Simulation summary

r2SCAN+rVV10 with HSE06 band edges gives the point defect Te(Zn) in ordered Cd0.75Zn0.25Te (P-43m, cubic) an ε(-/2-) − Ev of 1.47 eV and an Ec − ε(-/2-) of 0.24 eV.
r2SCAN with HSE06 band edges predicts that the point defect Mo(Sc) in Cs1 Mo2 O8 Sc1 (P-3m1, trigonal) (remark: further charges may be stable) has an ε(3+/2+) − Ev of 1.38 eV, an Ec − ε(3+/2+) of 3.83 eV, an ε(2+/+) − Ev of 2.22 eV, an Ec − ε(2+/+) of 2.98 eV, an ε(+/0) − Ev of 3.11 eV and an Ec − ε(+/0) of 2.09 eV.
DD-RSH-CAM gives the point defect P(S) in S3 Zr1 (P2_1/m, monoclinic) (2e (0.03, 0.25, 0.83)) an ε(3+/2+) − Ev of 0.53 eV, an Ec − ε(3+/2+) of 1.70 eV, an ε(2+/+) − Ev of 0.65 eV, an Ec − ε(2+/+) of 1.58 eV, an ε(+/0) − Ev of 1.34 eV and an Ec − ε(+/0) of 0.90 eV.
r2SCAN+rVV10 with HSE06 band edges gives Li on Ca's site in Ba2CaTe3 (P-3m1) (remark: further charges may be stable) an ε(0/-) − Ev of 0.35 eV and an Ec − ε(0/-) of 1.83 eV.
r2SCAN+rVV10 with HSE06 band edges predicts that the point defect N(Se) in Cd1 Cu2 Ge1 Se3 Te1 (Cm, monoclinic) (2a position with (x, y, z) = (0.89, 0, 0.75)) has an ε(0/-) − Ev of 0.04 eV and an Ec − ε(0/-) of 0.76 eV.
r2SCAN with HSE06 band edges predicts that the point defect Co(Zr) in wurtsalt ZnZrN2 has an ε(0/-) − Ev of 0.73 eV, an Ec − ε(0/-) of 2.48 eV, an ε(-/2-) − Ev of 1.31 eV, an Ec − ε(-/2-) of 1.90 eV, an ε(2-/3-) − Ev of 2.80 eV and an Ec − ε(2-/3-) of 0.41 eV.
DD-RSH-CAM predicts that the point defect C(O) in alpha-PbO2-type SnO2 (Pbcn, orthorhombic) (remark: further charges may be stable) has an ε(4+/2+) − Ev of 3.05 eV, an Ec − ε(4+/2+) of 1.27 eV, an ε(2+/+) − Ev of 3.18 eV, an Ec − ε(2+/+) of 1.14 eV, an ε(+/0) − Ev of 3.72 eV and an Ec − ε(+/0) of 0.59 eV.
DD-RSH-CAM predicts that the point defect V(P) in O1 P1 Y1 Zn1 (R-3m, rhombohedral) has an ε(+/0) − Ev of 1.49 eV and an Ec − ε(+/0) of 0.79 eV.
r2SCAN with HSE06 band edges predicts that the point defect V(Cl) in Ag1 Bi1 Cl2 S1 (Cmcm, orthorhombic) (remark: further charges may be stable) has an ε(+/-) − Ev of 1.66 eV and an Ec − ε(+/-) of 0.30 eV.
PBE0 predicts that the (O(N) + S(N)) complex in c-BN has an ε(2+/0) − Ev of 4.71 eV.
r2SCAN+rVV10 with HSE06 band edges gives interstitial H in Cs2Ba3Cu2Sb2S10 (C2/m) an ε(+/-) − Ev of 0.95 eV and an Ec − ε(+/-) of 1.46 eV.
r2SCAN with HSE06 band edges gives the point defect V(S) in Ag1 Cu1 In2 S4 (I-42m, tetragonal) (remark: further charges may be stable) an ε(2+/0) − Ev of 0.11 eV and an Ec − ε(2+/0) of 0.97 eV.